## the gas-phase reaction Co(nacnac)2 → Co(nacnac) + nacnac, nacnac: N,N'-dimethyl-2,4-pentanediiminato
a collision-limit estimate on r²SCAN-D4//PBE0-D3(BJ) results
remark: not checked against measurements
log10 of the upper limit to the high-pressure-limit rate constant (s⁻¹) at 200 °C: -24.8
log10 of the upper limit to the high-pressure-limit rate constant (s⁻¹) at 300 °C: -16.7
log10 of the upper limit to the high-pressure-limit rate constant (s⁻¹) at 400 °C: -11.0

## gas-phase reaction GeHF3 → GeHF2 + F
a collision-limit estimate on CCSD(T)//PBE0-D3(BJ) results
remark: not checked against measurements
log10 of the upper limit to the high-pressure-limit rate constant (s⁻¹) at 200 °C: -41.8
log10 of the upper limit to the high-pressure-limit rate constant (s⁻¹) at 300 °C: -31.4
log10 of the upper limit to the high-pressure-limit rate constant (s⁻¹) at 400 °C: -24.1

## gas-phase reaction AlCl2(NCO) → AlCl2 + NCO
a collision-limit estimate on ωB97M(2)//PBE0-D3(BJ) results
remark: not checked against measurements
log10 of the upper limit to the high-pressure-limit rate constant (s⁻¹) at 200 °C: -37.1
log10 of the upper limit to the high-pressure-limit rate constant (s⁻¹) at 300 °C: -27.4
log10 of the upper limit to the high-pressure-limit rate constant (s⁻¹) at 400 °C: -20.6

## gas-phase reaction SbBr → Sb + Br
a collision-limit estimate on ωB97M(2)//PBE0-D3(BJ) results
remark: not checked against measurements
log10 of the upper limit to the high-pressure-limit rate constant (s⁻¹) at 200 °C: -13.3
log10 of the upper limit to the high-pressure-limit rate constant (s⁻¹) at 300 °C: -8.4
log10 of the upper limit to the high-pressure-limit rate constant (s⁻¹) at 400 °C: -5.1